[transition-state theory on PBE0-D3(BJ) with Lindemann falloff] gas-phase reaction Si(CH3)3(OCH(CH2N(CH3)2)(CH3)) → CH3N(CH3)CH2C(CH3)O + SiH(CH3)3 (remark: the same calculation in ωB97M-V missed its lab check on main-group rates): log10 of the rate constant in s⁻¹ (300 °C, in 100 Pa of N2) = -12.8
[PBEsol (partly with r2SCAN force constants) + T-matrix and Boltzmann transport] 4H-SiC, F_{C}, 4H polytype, hexagonal (h) C site, charge -1, F relaxed off the site, no free-carrier scattering, 1e20 defects/cm³, averaged over directions (remark: the same calculation in r2SCAN missed its lab check on dopants that give free carriers; the defect's scattering is probably a little low; from a small supercell, whose images affect the defect strongly): lattice thermal conductivity at 300 K (with only the defect's force-constant change) = 153 W/(m K)
[r2SCAN+rVV10] Te-doped polar orthorhombic Hf0.5Zr0.5O2 (Pca2₁) with Te on 3.12% of cation sites, stress-free, one quasi-random Zr16Hf15TeO64 cell, uniform polarization reversal with the polar and spacer layers swapping roles (remark: this method missed its lab check; another path to the same state is lower; real films switch at far lower fields): intrinsic coercive field from the path's steepest slope (forward) = 16.2 MV/cm, intrinsic coercive field from the path's steepest slope (backward) = 16.4 MV/cm
[r2SCAN+rVV10] FE BaTiO3 (tetragonal, P4mm, (001) orientation) between the Rh-terminated faces of two RhAl(001) electrodes shorted together, 17 cation planes thick, ending in TiO2, CsCl-type RhAl strained to fit the film, abrupt single-domain model, planes counted from the interface that the polarization points away from (remark: not checked against measurements; the electrode is strained by up to 5.7%): out-of-plane polar cation-anion offset in cation plane 7 = 0.11 Å, out-of-plane polar cation-anion offset in cation plane 8 = 0.09 Å, out-of-plane polar cation-anion offset in cation plane 9 = 0.11 Å, out-of-plane polar cation-anion offset in cation plane 10 = 0.09 Å, out-of-plane polar cation-anion offset in cation plane 11 = 0.11 Å, out-of-plane polar cation-anion offset in cation plane 12 = 0.09 Å
[r2SCAN ΔSCF] amorphous oxide of In and Zn in the atomic ratio 1:2, In atom (neighbours O at 2.07, 2.14, 2.16, 2.17 and 2.22 Å; nearest metal Zn at 2.86 Å; 2.66 Å from the defect) at interstitial H (charge +1; as a hydroxyl; nearest metals Zn at 2.4 Å, Zn at 2.6 Å, Zn at 2.6 Å, In at 2.7 Å and In at 2.8 Å) (remark: not checked against measurements; a learned potential made the glass; without the cell's charged background, about 0.2 eV higher per unit of positive charge): core-level In 3d binding-energy shift (relative to its element's mean in the defect-free film) = 0.46 eV
[r2SCAN on r2SCAN+rVV10 geometries] clean Ru(0001) surface, C atom (bonded to 2 H, O and C; one of 4 alike) of intact adsorbed Si(OEt)4, coverage 0.99 per nm² (remark: the hole is probably overscreened in this small cell): Bader charge of C (with the core hole, counting its charge) = -0.62 e, adsorbate's gain of Bader electrons with the core hole (which overstates the charge transfer) = 0.52
[RPBE] Ti3 cluster on Mo(110), lowest form found, unreacted with the surface (remark: the same calculation in r2SCAN+rVV10 missed its lab check): binding energy per atom against isolated adatoms (positive if bound) = 0.25 eV, energy to detach one atom as an isolated adatom = 0.47 eV, energy per atom relative to the bulk metal = -0.11 eV, binding energy per atom against free atoms (positive if bound) = 4.93 eV
[B2GP-PLYP-D3(BJ)//ωB97X-D3(BJ)] ScH + H channel of gas-phase ScH2 dissociation (remark: not checked against measurements; a ground state's spin is unsure): bond dissociation energy at 0 K = 2.72 eV